r2SCAN+rVV10 predicts that the etch step *Al + *OH + HF(g) → *Al-F + H2O(g) (HF turning OH into H2O) on hydroxylated α-Al2O3(0001), with 5.1 terminal OH and 5.1 bridging OH per nm² (simulation cell with a 1.37 nm² cross-section parallel to the surface) (remark: not checked against measurements) has an adsorption energy of the reactant in the initial state, negative when bound of -0.92 eV, a ΔE_r from isolated reactants to desorbed products of -0.53 eV, an E(adsorbed products) − E(separated reactants) of -1.50 eV and a desorption energy of the product molecule of 0.97 eV.

RPBE//r2SCAN+rVV10 predicts that the reaction PH3(g) + H* → PH2* + H2(g) (exchange with a surface group; the two bonds swap partners) at a surface Ge atom next to Si on H-covered Si(001)-2×1 (2.36 nm² cell) (remark: not checked against measurements) has a ΔE_ads before reaction (negative if bound) of 0.21 eV, a reaction energy after desorption of the gaseous product, relative to the separated reactants of -0.11 eV, a reaction energy excluding product desorption (separated reactants to adsorbed products) of -0.08 eV and a desorption energy E_des (gaseous product) of -0.03 eV.

r2SCAN+rVV10 predicts that the etch step (*Si)SiF3 + HF(g) → *SiH + SiF4(g) (HF breaking the last Si-Si back bond) on (111) surface of silicon with one H atop every top-layer Si atom (simulation cell with a 1.15 nm² cross-section parallel to the surface) (remark: not checked against measurements) has an adsorption energy of the reactant in the initial state, negative when bound of -0.23 eV, a ΔE_r from isolated reactants to desorbed products of -1.26 eV, an E(adsorbed products) − E(separated reactants) of -1.37 eV and a desorption energy of the product molecule of 0.10 eV.

HSE06-D3(BJ)//r2SCAN+rVV10 with a ωB97M-V cluster correction gives the etch step (*O)SiF3 + PF5(g) → *OPF4 + SiF4(g) (PF5 breaking the last Si-O back bond; once the site has reacted with 2 HF) on (101) surface of α-cristobalite SiO2 with a single-silanol density of 4.9 nm⁻² (computational cell spanning 1.63 nm² in the surface plane) (remark: not checked against measurements) an energy of adsorption before reaction (negative = favourable) of -0.34 eV, a relative energy of the separated products (separated reactants = 0) of -0.15 eV, a final-state energy relative to the separated reactants (products still adsorbed) of -0.39 eV and a desorption energy E_des of the volatile product of 0.24 eV.

HSE06-D3(BJ)//r2SCAN+rVV10 predicts that the reaction N-H* + AlMe3 → N-AlMe2* + CH4 (first ligand exchange) on AlN(10-10) with NH2 on every surface Al and H on every surface N, one per atom (cell cross-section 0.93 nm² parallel to the surface) (remark: not checked against measurements) has a ΔE_ads before reaction (negative if bound) of -1.54 eV and a best-site reaction energy including product desorption, from separated reactants to separated products (best of the sites found) of -2.70 eV.

rev-vdW-DF2//r2SCAN+rVV10 gives the reaction SiH4(g) → SiH3* + H* (dissociative adsorption; SiH3 goes to the Si atom and H to the C atom) at an atom of a step's edge and the lower terrace's nearest (bare Si and bare C) on otherwise H-covered 4H-SiC(000-1) with bilayer steps (2.62 nm² cell) (remark: not checked against measurements) a ΔE_ads before reaction (negative if bound) of -0.24 eV and a reaction energy relative to the separated reactants of -3.35 eV.

r2SCAN+rVV10 gives the reaction B(C2H5)3(g) → B(C2H5)2* + C2H5* (dissociative adsorption; B(C2H5)2 goes to the N atom and C2H5 to the In atom) at two bonded surface atoms (bare In and bare N) on InN(10-10) clean surface (cell cross-section 1.61 nm² parallel to the surface) (remark: not checked against measurements) a ΔE_ads before reaction (negative if bound) of -1.88 eV and a reaction energy relative to the separated reactants of -2.91 eV.

r2SCAN+rVV10 gives the reaction MoO2Cl2 → MoO2Cl* + Cl* (dissociative adsorption) on bare Ru(0001) (1.01 nm² cell) (remark: not checked against measurements) a ΔE_ads before reaction (negative if bound) of -3.69 eV, a reaction energy relative to the separated reactants of -3.60 eV and a reaction energy at the most stable site found, from separated reactants to product of -4.21 eV.

ωB97M-V//r2SCAN+rVV10 gives the ligand transfer F* + AlCl(CH3)2 → Cl* + AlF(CH3)2, which hands Cl to a top Al atom (originally bonded to 4 F and 2 O) on amorphous AlOF (a-AlOF) (simulation cell with a 1.39 nm² cross-section parallel to the surface) (remark: not checked against measurements; one site of one small amorphous model; the starting site has a lower form) an adsorption energy of the reactant in the initial state, negative when bound of -1.68 eV, a ΔE_r from isolated reactants to desorbed products of 0.21 eV, an E(adsorbed products) − E(separated reactants) of -1.96 eV, a desorption energy of the product molecule of 2.17 eV and an energy of the separated products relative to the separated reactants, in the most stable surface configuration found of 0.07 eV.

RPBE//r2SCAN+rVV10 gives the ligand transfer F* + AlCl(CH3)2 → Cl* + AlF(CH3)2, which hands Cl to a top Zn atom (originally bonded to 4 F and 1 O) on fluorinated wz-ZnO(10-10), 11.9 F nm⁻² (simulation cell with a 1.34 nm² cross-section parallel to the surface) (remark: not checked against measurements; the surface is metastable, as it has a lower form) an adsorption energy of the reactant in the initial state, negative when bound of -0.58 eV, a ΔE_r from isolated reactants to desorbed products of -0.58 eV, an E(adsorbed products) − E(separated reactants) of -0.95 eV and a desorption energy of the product molecule of 0.37 eV.

rev-vdW-DF2//r2SCAN+rVV10 predicts that the etch step *HfF + HF(g) → *HfF-F + H (on 1 O) (HF splitting its H-F bond; once the site has reacted with 1 HF) on clean (-111) facet of m-HfO2 (simulation cell with a 1.31 nm² cross-section parallel to the surface) (remark: not checked against measurements) has an adsorption energy of the reactant in the initial state, negative when bound of -1.11 eV and a reaction energy from the separated reactants to the product of -1.24 eV.

RPBE//r2SCAN+rVV10 gives the etch step (*N)2(*NH)Si(OH) + HF(g) → (*N)2SiF(OH)···*NH2 (HF adding across the Si-N back bond (to *NH)) on β-Si3N4(0001) with 6.0 × 10¹⁴ NH2/cm² and 6.0 × 10¹⁴ NH/cm² (computational cell spanning 1.50 nm² in the surface plane) (remark: not checked against measurements) an energy of adsorption before reaction (negative = favourable) of -0.44 eV and a reaction energy from separated reactants to product of 0.99 eV.

r2SCAN+rVV10 gives the reaction Ge-H* + AlMe3 → Ge-AlMe2* + CH4 (ligand exchange on a hydrogen-ended surface) on H-terminated Ge(100)-(2×1) with one H per dimer atom (cell cross-section 1.28 nm² parallel to the surface) (remark: not checked against measurements) a ΔE_ads before reaction (negative if bound) of -0.58 eV, a reaction energy after desorption of the gaseous product, relative to the separated reactants of -0.94 eV, a reaction energy excluding product desorption (separated reactants to adsorbed products) of -1.17 eV and a desorption energy E_des (gaseous product) of 0.23 eV.

rev-vdW-DF2//r2SCAN+rVV10 predicts that the reaction GaCl3(g) + H* → GaCl2* + HCl(g) (exchange with a surface group; the molecule's Cl atom bonds to the surface group's H atom, and the rest of the molecule stays on the surface) at a surface Ga atom on H-passivated GaN(0001) (3/4 ML H, 1.05 nm² supercell) (remark: not checked against measurements) has a ΔE_ads before reaction (negative if bound) of -1.43 eV, a reaction energy after desorption of the gaseous product, relative to the separated reactants of -0.90 eV, a reaction energy excluding product desorption (separated reactants to adsorbed products) of -1.13 eV and a desorption energy E_des (gaseous product) of 0.23 eV.

HSE06-D3(BJ)//r2SCAN+rVV10 predicts that the ligand transfer F* + HCl → Cl* + HF, which hands Cl to a top Al atom (originally bonded to 6 F) on 6-fold site of α-AlF3(01-12) (simulation cell with a 1.92 nm² cross-section parallel to the surface) (remark: not checked against measurements) has an adsorption energy of the reactant in the initial state, negative when bound of -0.99 eV, a ΔE_r from isolated reactants to desorbed products of 0.25 eV, an E(adsorbed products) − E(separated reactants) of -1.04 eV and a desorption energy of the product molecule of 1.29 eV.

HSE06-D3(BJ)//r2SCAN+rVV10 predicts that the etch step CH3Cl(g) → CH3 (on 1 O) + Cl (on 1 W) (CH3Cl breaking its C-Cl bond) on clean (001) facet of m-WO3 (simulation cell with a 1.08 nm² cross-section parallel to the surface) (remark: not checked against measurements) has an adsorption energy of the reactant in the initial state, negative when bound of -0.68 eV and a reaction energy from the separated reactants to the product of -0.07 eV.